Simulation summary

We ran PET-MAD-S 1.6 (machine-learned potential) on Tl2SeI4 (I4/mmm, No. 139) (remark: without LO-TO splitting) and found that its highest Γ-point phonon frequency is 141 cm^-1.